{"compound": "wurtzite GaN", "system": "N-site P adjacent to Ga-site Be, charge 0, spin 1/2, about Cs symmetry, nucleus: Ga with 4 N at 1.94 to 1.95 Å, 4.77 Å from the atom with the most spin, mean of 2 alike", "method": "r2SCAN on HSE06 geometries", "quadrupole coupling eQVzz/h of ⁶⁹Ga [MHz]": 3.09, "net spin on the atom (in its Voronoi cell) [electrons]": 0.008}